HSE06 predicts that BaRhPd2Ga4 [R-3m, #166] has a density of states N(E) averaged over approximately EF ± 0.2 eV of 0.374 states/eV per atom.